Computed values

initially bare Si-Co-Si-trilayer-terminated CoSi2(111) after adsorption of 3.6 S per nm², 1.10 nm² cell | r2SCAN+rVV10 (remark: a rebuilt layer, which a real surface needn't reach; from a provisional projection) | mean ICOHP of the intact back bonds to Co before the modification (surface Si bonded to 1 S of the added atoms): -2.43 eV | mean ICOHP of the intact back bonds to Co after the modification (surface Si bonded to 1 S of the added atoms): -2.03 eV